## CaZn7O8 (P3m1)
HSE06 results
calculated band gap: 2.77 eV

## BaHfAsPO8 (Cm), under biaxial strain of +0.8% in the (100) plane
r2SCAN results
remark: doubtful
electron effective mass: 1.59 electron masses

## AuGaSTe (P3m1)
HSE06+D3(BJ) results
density of states within about 0.2 eV of the Fermi level: 0.263 states/eV per atom

## Zr2AuGa3 (R-3m)
r2SCAN results
volume: 17.4 Å³ per atom

## La3LuBiSb3 (Amm2), under biaxial strain of -0.75% in the (001) plane
r2SCAN results
volume: 33.6 Å³ per atom

## TaMnIr2 (Pmmm), pressure: 6 GPa
PBEsol results
remark: not the ground state
longest distance from Mn to its first shell of neighbours: 2.723 Å
change in volume: -2.012 %

## V4Mn (R-3m)
EV93 results
density of states within about 0.2 eV of the Fermi level: 1.074 states/eV per atom

## Y2ScIrGa3Sn2 (Amm2)
HSE06 results
calculated band gap: 0.00 eV

## Ni2AuZn (P4/mmm), pressure: 2.5 GPa
PBEsol results
density of states within about 0.2 eV of the Fermi level: 0.956 states/eV per atom
mean Fermi velocity: 2.713 10⁵ m/s
spin polarisation near the Fermi level: -40.04 %
largest spin moment on one atom: 0.237 μB

## MgZrCoIn (F-43m), lattice fixed to that of MgZrIrIn
optB86b-vdW results
remark: doubtful
magnetic moment: 0.00 μB per atom

## Au2Sn2Te3 (Cmce)
PBEsol results
volume: 27.2 Å³ per atom

## COSe (R3m), +4.5% biaxial strain in (10-10), no Poisson relaxation
SevenNet-l3i5+D3(BJ) (machine-learned potential) results
energy relative to the unstrained cell: 2.810 meV/atom
mean in-plane stress, positive in tension: 0.249 GPa

## DyPtPb (F-43m)
MS-B86bl results
remark: not the ground state
volume: 25.2 Å³ per atom

## Hf4NiPd7Al4 (P-43m)
r2SCAN+rVV10 results
calculated band gap: 0.00 eV

## SnGe5C2 (Pmm2)
GFN1-xTB (tight binding) results
remark: without LO-TO splitting
highest zone-center phonon: 590 cm⁻¹

## AgH4C2N3Se2 (P2_1/c)
r2SCAN+D3(BJ) results
formation energy: -0.07 eV per atom